{"formula": "α-cristobalite SiO2(101) with 4.9 single silanols per nm²", "case": "band of the umbrella of CH3 bonded to O (3 modes per cell) at the reacting site after the step O-H* + Si(nPr)(OMe)3 → O-Si(OMe)3* + C3H8, 1.6 nm² cell", "xc": "r²SCAN+rVV10", "remark": "such values missed their lab check in r2SCAN+rVV10; the product may have lower forms", "intensity-weighted band centre (harmonic) [cm⁻¹]": 1474, "harmonic frequency with H replaced by D [cm⁻¹]": 1105}